Crystal & Symmetry & System & Method & Remark & Result \\
\hline
cubic RhCoAl2 & Fm-3m, no. 225 & (110) slab, film 4.1 angstroms in thickness & HSE06 & - & average DOS within approximately ±0.2 eV of the Fermi level 0.455 states/eV per atom \\
tetragonal Cr3Mn4 & I4/mmm, no. 139 & (101) slab, film 8.2 angstroms in thickness & r2SCAN+rVV10 & - & E_vac − E_F 4.3 eV \\
AmCl3 & P63/m & (0001) surface, 8.2 Å film & HSE06 & - & maximum spin magnetic moment on a single atom 5.797 μ_B \\
monoclinic VSnPtS6 & Cm, no. 8 & two-dimensional structure, number of layers: 1 & GGA-PBEsol & doubtful & E_vac − E_CBM 5.9 eV \\
orthorhombic NiSO4 & Cmcm, no. 63 & neutral native S interstitial, supercell size: 48 atoms & r²SCAN & not the ground state & computed largest eigenvalue gap in the neighborhood of the Fermi level 1.368 eV; computed HOMO-LUMO gap 1.368 eV \\
trigonal K2PdNiH6 & P-3m1, no. 164 & Fe-for-Ni substitution, site fraction 1/6 & r²SCAN & - & cell parameter a 5.618 angstrom; cell length c 4.978 angstrom; average distance from the dopant site to its 6 nearest neighbors 1.656 angstrom; change in cell volume per atom 0.319 % \\
Mg3Zn3S4Se2 & P3m1 & Sb substituting for Zn (site 2 of 3), 1 in 12 & HSE06 & - & computed largest eigenvalue gap in the neighborhood of the Fermi level 1.042 eV; computed HOMO-LUMO gap 1.042 eV; net spin magnetic moment per cell 1 μ_B; maximum spin magnetic moment on a single atom 0.489 μ_B \\
fluorite-type PtAl2 & - & (311) slab, film 7.1 angstroms in thickness & r²SCAN & - & E_vac − E_F 4.5 eV \\
Co4PdNi & P-6m2 & - & r²SCAN & - & average DOS within approximately ±0.2 eV of the Fermi level 0.597 states/eV per atom; spin polarization near E_F -54.09 %; Voigt–Reuss–Hill shear modulus 99.45 GPa; E_Hill 258.1 GPa; elastic stiffness coefficient c11 360.9 GPa; elastic stiffness coefficient c12 154.9 GPa \\
Bi3SbS2Te4 & P1 & neutral Bi vacancy (next to 4 S and 2 Te), 30-atom cell & HSE06+D3(BJ) & doubtful: the k-mesh, or the interpolation on it, may be too coarse & computed largest eigenvalue gap in the neighborhood of the Fermi level 0.554 eV \\
rhombohedral Au7Ag6 & R-3m, no. 166 & Pb-for-Ag substitution (16-fold site), site fraction 1/24 & GGA-PBEsol & - & average DOS within approximately ±0.4 eV of the Fermi level 0.274 states/eV per atom \\
tetragonal AgZnTe2 & I-42d, no. 122 & (110) slab, film 8.8 angstroms in thickness & r²SCAN & - & average nearest-neighbour interatomic distance 2.615 angstrom; film thickness measured between the outermost atomic centers 7.209 angstrom; closest atom–atom distance 2.564 angstrom \\